Calculated properties

With r²SCAN ΔSCF, we obtain for a Zn atom (neighbours O at 1.86, 1.92, 1.98 and 2.29 Å; nearest metal Zn at 2.70 Å; 2.68 Å from the defect) at an O vacancy (charge +2; the missing O was bonded to 1 In and 2 Zn; nearest metals In at 2.2 Å, Zn at 2.7 Å, Zn at 2.8 Å, Zn at 2.8 Å and Zn at 3.0 Å) in a-In–Ga–Zn–O with cation ratio In:Ga:Zn = 5:1:6 (remark: not checked against measurements; a learned potential made the glass; includes a lasting rearrangement of the glass; without the cell's charged background, about 0.2 eV higher per unit of positive charge) a Zn 2p core-level shift (CLS) from the mean Zn binding energy in the pristine film of 0.45 eV.